Calculated properties

When CaGa2Si2 (P-3m1) is calculated with PBEsol, the wavenumber of the lowest-lying optical phonon at the Brillouin zone centre (negative if imaginary) is 47.67 cm^-1.

We ran HSE06+D3 on C<sub>3</sub>IN (P2<sub>1</sub>/m, no. 11) (at p = 1.5 GPa) and found that its wavenumber of the lowest-lying optical phonon at the Brillouin zone centre (negative if imaginary) is 37.26 cm^-1.

We ran PBEsol on InSbO4 (Cmcm) (on the lattice of InAsO4) and found that its wavenumber of the lowest-lying optical phonon at the Brillouin zone centre (negative if imaginary) is 85.20 cm^-1.

When Cu<sub>4</sub>As (I4/m, no. 87) is calculated with PBEsol, the wavenumber of the lowest-lying optical phonon at the Brillouin zone centre (negative if imaginary) is 117.4 cm^-1.